First-principles data

PBEsol gives Ag3Au3Sn2 in No. 187 a formation energy of -0.07 eV per atom.

MACE-MPA-0 (machine-learned potential) predicts that Y2TaNbO8 in No. 115 (1 + 1 superlattice) has a formation energy of -3.27 eV per atom.

rSCAN predicts that ordered TaAs0.5P0.5 in No. 44 has a formation energy of -0.85 eV per atom.

SevenNet-0+D3(BJ) (machine-learned potential) predicts that a sheet of Bi2Te3 has a formation energy of -0.17 eV per atom.

RPBE gives Zr3O in No. 182 (remark: doubtful: it includes the strain energy of another functional's geometry) a formation energy of -1.29 eV per atom.

LDA predicts that SrBaHfSnO6 in No. 123 (2 + 2 superlattice) has a formation energy of -3.21 eV per atom.

LDA predicts that Ta3Ti3BSi2 in No. 157 (2 + 2 superlattice) (remark: doubtful: it includes the strain energy of another functional's geometry) has a formation energy of -0.60 eV per atom.

r2SCAN gives ordered Ti0.5Zr0.5N in No. 12 a formation energy of -1.89 eV per atom.